First-principles data

Task: estimate the PBE0-D3(BJ) result for gaseous PH2(SMe).
Answer: P-H bond distance, center to ligand 1.423 Å, P-S bond distance, center to ligand 2.095 Å, partial charge on the central P from IAO population analysis 0.14 e and net Bader charge on the P center 1.38 e